Calculated properties

ωB97M-V//ωB97X-D3(BJ) run on gas-phase reaction Mo(MeCp)(CO)(NO) + Si(CH3)(OSiH3)3 → Mo(Si(OSiH3)3)(MeCp)(CH3)(CO)(NO), second reactant: a molecular model of a methyl; surface modeled: a low-k organosilicate (remark: not checked against measurements; part of the path wasn't followed, so the barrier may be higher) finished: ΔH‡(298 K) relative to separated reactants on the singlet surface = -12.7 kJ mol⁻¹
PW6B95-D3(BJ)//ωB97X-D3(BJ) run on vapor-phase protonolysis MeCpPtMe3 + HBr → Pt(CH3)3Br + MeCpH, MeCpH: 1-methylcyclopentadiene (remark: the same calculation in ωB97M-V missed its lab check on activation energies) finished: ΔH‡(298 K) relative to separated reactants on the singlet surface = 65.6 kJ mol⁻¹